[r²SCAN, an upper bound] ordered Ba₀.₇₅Sr₀.₂₅HfO₃ (I4/mmm, #139): depth of the polar well = 0.0 meV per atom, barrier to reversing the polarisation = 0.0 meV per atom
[r²SCAN, an upper bound] Th₂MoO₅ (I4/m, #87): depth of the polar well = 0.0 meV per atom, barrier to reversing the polarisation = 0.0 meV per atom